Calculations on N substituting for O (site 2 of 9) in US2O9 [P-1] (5.56% N) with TASK yield a total spin magnetic moment of the cell of 0.980 μ_B and a largest local magnetic moment (spin contribution) of 0.567 μ_B.
With r²SCAN, we obtain for the Ga_{Hg} defect in Ag2HgS4Si [I-42m] (1 of 4 replaced) (remark: doubtful) a total spin magnetic moment of the cell of 0.185 μ_B and a largest local magnetic moment (spin contribution) of 0.049 μ_B.
With DFT-LDA, we obtain for the In_{Nb} defect in fergusonite lanthanum orthoniobate (1 of 4 replaced) a total spin magnetic moment of the cell of 2 μ_B and a largest local magnetic moment (spin contribution) of 0.365 μ_B.
Calculations on the neutral Vac_{Sc} defect in AlInN4ScY [P2/m] (supercell of 32 atoms) with rSCAN yield a total spin magnetic moment of the cell of 2.995 μ_B and a largest local magnetic moment (spin contribution) of 0.314 μ_B.